Computed values

* hydroxylated α-cristobalite SiO2(101) (single silanols, 4.9 OH/nm²), band of the bend of OH bonded to Si (mixed with the Si-O stretch of OH bonded to Si; motion of the slab's own bonds; 4 modes per cell) at the reacting site before the step La-O-H* + HfCl4 → La-O-HfCl3* + HCl (earlier: LaCp3 binds at O-H and loses Cp as CpH, then H2O replaces the grafted group's Cp with OH, releasing CpH (twice)), 1.6 nm² cell: GGA-PBEsol (remark: not checked against measurements; other bonds also changed, which the equation doesn't show; rough, from few k-points) I_IR per cell (in-plane, x + y) 310 km/mol